Computed values

monoclinic MgAgScSe3 [Cm, monoclinic]; PET-OMat-S+D3(BJ) (machine-learned potential); compression modulus: 51 GPa